First-principles data

At the r²SCAN+U level, the (31-1) surface of Ca2V3O8 (C2/m) (ending in 2 O over VO) shows a surface energy of 0.67 J/m².